Simulation summary

Q: What does LAK + Landauer transport give for B at the (10-12)[1-210] symmetric tilt grain boundary in hcp Ru (interstitial, 1.46 solute atoms per nm²) (remark: the same calculation in r2SCAN missed its lab check on pure metals' clean boundaries; may not be converged)?
A: The additional specific resistance due to the solute is -0.016 fΩ m², the RA is 0.534 fΩ m², the electron reflection coefficient R (mean) is 48.3 % and the Landauer conductance per unit area is 0.9037 ×10¹⁵ S/m².

Task: estimate the PBEsol + Landauer transport result for Ta at the Σ11 (113)[1-10] STGB in fcc Rh (on Rh sites, solute coverage 1.19 atoms/nm²) (remark: the same calculation in r2SCAN missed its lab check on pure metals' clean boundaries; the solute hardly binds there; the solute's site lies off the boundary plane; may not be converged).
Answer: additional specific resistance due to the solute 0.046 fΩ m², RA 0.247 fΩ m², electron reflection coefficient R (mean) 36.7 % and Landauer conductance per unit area 1.486 ×10¹⁵ S/m²

Q: What does LAK + Landauer transport give for O segregated to the Σ75 (3 -4 0)/(2 -11 10) asymmetric grain boundary (52.2°) in fcc Ir (most stable arrangement found, 5.41 solute atoms per nm²) (remark: the same calculation in r2SCAN missed its lab check on pure metals' clean boundaries; the solute changed the boundary's structure; a lower structure may exist)?
A: The additional specific resistance due to the solute is 0.146 fΩ m², the RA is 0.762 fΩ m², the average reflection probability R for electrons incident from the (3 -4 0) grain is 60.6 %, the average reflection probability R for electrons incident from the (2 -11 10) grain is 59.9 % and the Landauer conductance per unit area is 0.7909 ×10¹⁵ S/m².

Task: estimate the LAK + Landauer transport result for Si_Ru substitution at the Σ3 (111)[1-10] STGB in CsCl-type RuAl (areal solute density 3.24 atoms/nm²) (remark: the same calculation in r2SCAN missed its lab check on pure metals' clean boundaries; may not be converged).
Answer: additional specific resistance due to the solute 0.65 fΩ m², RA 2.17 fΩ m², electron reflection coefficient R (mean) 75.1 % and Landauer conductance per unit area 0.3454 ×10¹⁵ S/m²

Task: estimate the r2SCAN + Landauer transport result for silicon at the Σ3 (111) coherent twin boundary with a [1-10] tilt axis in fcc copper (on Cu sites, solute coverage 3.01 atoms/nm²) (remark: this method missed its lab check on pure metals' clean boundaries; the solute hardly binds there; the solute's site lies off the boundary plane; may not be converged).
Answer: additional specific resistance due to the solute 0.107 fΩ m², RA 0.132 fΩ m², electron reflection coefficient R (mean) 12.8 % and Landauer conductance per unit area 0.9726 ×10¹⁵ S/m²

Task: estimate the r2SCAN + Landauer transport result for Co substituting for Si at the (011) twin boundary in C54 TiSi2 (3.53 solute atoms per nm², with a the shortest axis and c the longest) (remark: this method missed its lab check on pure metals' clean boundaries; what a magnetic solute adds depends strongly on the functional; the functionals differ on the solute's moment; may not be converged).
Answer: additional specific resistance due to the solute 0.917 fΩ m², RA 1.74 fΩ m², electron reflection coefficient R (mean) 51.6 % and Landauer conductance per unit area 0.2960 ×10¹⁵ S/m²

Q: What does LAK + Landauer transport give for the asymmetric 52.2° Σ75 (3 -4 0)/(2 -11 10) grain boundary of CsCl-type NiAl with interstitial carbon (site 56 of 108, sorted from most to least stable with an ML potential, 0.81 solute atoms nm⁻²) (remark: the same calculation in r2SCAN missed its lab check on pure metals' clean boundaries; may not be converged)?
A: The additional specific resistance due to the solute is 0.142 fΩ m², the RA is 0.919 fΩ m², the average reflection probability R for electrons incident from the (3 -4 0) grain is 48.3 %, the average reflection probability R for electrons incident from the (2 -11 10) grain is 48.9 % and the Landauer conductance per unit area is 0.5289 ×10¹⁵ S/m².

Q: What does r2SCAN + Landauer transport give for Cl at the Σ3(110) twist GB in bcc Mo (on Mo sites, solute coverage 4.75 atoms/nm²) (remark: this method missed its lab check on pure metals' clean boundaries; may not be converged)?
A: The additional specific resistance due to the solute is 0.366 fΩ m², the RA is 1.13 fΩ m², the electron reflection coefficient R (mean) is 56.6 % and the Landauer conductance per unit area is 0.5025 ×10¹⁵ S/m².

Task: estimate the PBEsol + Landauer transport result for Al substituting for Sc at the Σ11 (113)[1-10] symmetric tilt grain boundary in L12 Al3Sc (1.81 solute atoms per nm²) (remark: the same calculation in r2SCAN missed its lab check on pure metals' clean boundaries; may not be converged).
Answer: additional specific resistance due to the solute -0.27 fΩ m², RA 1.44 fΩ m², electron reflection coefficient R (mean) 45.4 % and Landauer conductance per unit area 0.3145 ×10¹⁵ S/m²

Task: estimate the LAK + Landauer transport result for the (101) twin boundary in MnP-type NiSi with interstitial fluorine (areal solute density 0.99 atoms/nm²) (remark: the same calculation in r2SCAN missed its lab check on pure metals' clean boundaries; a lower structure may exist; may not be converged).
Answer: additional specific resistance due to the solute 0.24 fΩ m², RA 1.99 fΩ m², electron reflection coefficient R (mean) 55.2 % and Landauer conductance per unit area 0.2769 ×10¹⁵ S/m²

Task: estimate the PBEsol + Landauer transport result for B segregated to the Σ3 (111)[1-10] symmetric tilt GB in body-centred cubic W (at interstitial sites, 1.44 atoms nm⁻² of solute) (remark: the same calculation in r2SCAN missed its lab check on pure metals' clean boundaries; may not be converged).
Answer: additional specific resistance due to the solute -0.090 fΩ m², RA 1.32 fΩ m², electron reflection coefficient R (mean) 55.1 % and Landauer conductance per unit area 0.4169 ×10¹⁵ S/m²